We ran r²SCAN on Fe2IrPd in P4/mmm and found that its 3d-projected local density of states at the Fermi level per eV per iron atom is 0.74, its 5d-projected local density of states at the Fermi level per eV per iridium atom is 0.43 and its 4d-projected local density of states at the Fermi level per eV per palladium atom is 0.27.
We ran r²SCAN on Y$_5$RuZn$_4$ in P4/mmm and found that its 4d-projected local density of states at the Fermi level per eV per yttrium atom is 1.02, its 4d-projected local density of states at the Fermi level per eV per ruthenium atom is 0.39 and its 3d-projected local density of states at the Fermi level per eV per zinc atom is 0.019.
When HfZr$_2$C$_2$ in Immm is calculated with r²SCAN, the 5d-projected local density of states at the Fermi level per eV per hafnium atom is 0.78, the 4d-projected local density of states at the Fermi level per eV per zirconium atom is 0.58 and the 2p-projected local density of states at the Fermi level per eV per carbon atom is 0.092.
We ran r²SCAN on Nb$_6$GaC$_4$ in Cmcm and found that its 4d-projected local density of states at the Fermi level per eV per niobium atom is 0.53, its 4s-projected local density of states at the Fermi level per eV per gallium atom is 0.009, its 4p-projected local density of states at the Fermi level per eV per gallium atom is 0.12 and its 2p-projected local density of states at the Fermi level per eV per carbon atom is 0.11.
When Mn$_2$Pd$_9$Te in P4/mmm is calculated with r²SCAN, the 3d-projected local density of states at the Fermi level per eV per manganese atom is 0.19, the 4d-projected local density of states at the Fermi level per eV per palladium atom is 0.72, the 5s-projected local density of states at the Fermi level per eV per tellurium atom is 0.039 and the 5p-projected local density of states at the Fermi level per eV per tellurium atom is 0.71.
We ran r²SCAN on Zr$_2$Ta$_4$Al$_3$C$_3$ in C2/c and found that its 4d-projected local density of states at the Fermi level per eV per zirconium atom is 0.52, its 5d-projected local density of states at the Fermi level per eV per tantalum atom is 0.53, its 3p-projected local density of states at the Fermi level per eV per aluminum atom is 0.12 and its 2p-projected local density of states at the Fermi level per eV per carbon atom is 0.082.
We ran r²SCAN on La$_3$Ge$_7$ in Cmmm and found that its 5d-projected local density of states at the Fermi level per eV per lanthanum atom is 0.36, its 4f-projected local density of states at the Fermi level per eV per lanthanum atom is 0.11, its 4s-projected local density of states at the Fermi level per eV per germanium atom is 0.044 and its 4p-projected local density of states at the Fermi level per eV per germanium atom is 0.39.
When BaAgTeSe$_3$ in P2$_1$/m is calculated with r2SCAN+rVV10, the 4d-projected local density of states at the Fermi level per eV per silver atom is 0.015, the 5d-projected local density of states at the Fermi level per eV per barium atom is 0.063, the 5s-projected local density of states at the Fermi level per eV per tellurium atom is 0.006, the 5p-projected local density of states at the Fermi level per eV per tellurium atom is 0.49 and the 4p-projected local density of states at the Fermi level per eV per selenium atom is 0.17.
When Cr$_3$NiB$_2$ in Fmm2 is calculated with r²SCAN, the 3d-projected local density of states at the Fermi level per eV per chromium atom is 0.59, the 3d-projected local density of states at the Fermi level per eV per nickel atom is 0.43 and the 2p-projected local density of states at the Fermi level per eV per boron atom is 0.10.
We ran r2SCAN+U+rVV10 on NaTl$_3$Mn$_2$Br$_9$ in P$\bar{3}$m1 and found that its 6s-projected local density of states at the Fermi level per eV per thallium atom is 0.00, its 6p-projected local density of states at the Fermi level per eV per thallium atom is 0.00, its 3d-projected local density of states at the Fermi level per eV per manganese atom is 0.24 and its 4p-projected local density of states at the Fermi level per eV per bromine atom is 0.15.
We ran r²SCAN on Ba$_3$LaZn$_4$ in P4/mmm and found that its 5d-projected local density of states at the Fermi level per eV per barium atom is 0.80, its 5d-projected local density of states at the Fermi level per eV per lanthanum atom is 0.84, its 4f-projected local density of states at the Fermi level per eV per lanthanum atom is 0.13 and its 3d-projected local density of states at the Fermi level per eV per zinc atom is 0.006.
When La$_3$Rh$_2$Ge$_3$ in Cmcm is calculated with r²SCAN, the 5d-projected local density of states at the Fermi level per eV per lanthanum atom is 0.55, the 4f-projected local density of states at the Fermi level per eV per lanthanum atom is 0.080, the 4d-projected local density of states at the Fermi level per eV per rhodium atom is 0.51, the 4s-projected local density of states at the Fermi level per eV per germanium atom is 0.025 and the 4p-projected local density of states at the Fermi level per eV per germanium atom is 0.50.
When ordered Sr$_{0.2}$Ca$_{0.8}$Zn in P4/mmm is calculated with r²SCAN, the 4d-projected local density of states at the Fermi level per eV per strontium atom is 0.79, the 3d-projected local density of states at the Fermi level per eV per calcium atom is 0.61 and the 3d-projected local density of states at the Fermi level per eV per zinc atom is 0.005.
We ran r²SCAN on AuGeP2 in I-42d and found that its 5d-projected local density of states at the Fermi level per eV per gold atom is 0.37, its 4s-projected local density of states at the Fermi level per eV per germanium atom is 0.026, its 4p-projected local density of states at the Fermi level per eV per germanium atom is 0.12 and its 3p-projected local density of states at the Fermi level per eV per phosphorus atom is 0.63.
When YNi$_3$Rh$_2$ in Cmmm is calculated with r²SCAN, the 4d-projected local density of states at the Fermi level per eV per yttrium atom is 0.22, the 3d-projected local density of states at the Fermi level per eV per nickel atom is 0.97 and the 4d-projected local density of states at the Fermi level per eV per rhodium atom is 1.09.
We ran r²SCAN on Sc$_2$Nb in C2/m and found that its 3d-projected local density of states at the Fermi level per eV per scandium atom is 0.74 and its 4d-projected local density of states at the Fermi level per eV per niobium atom is 0.73.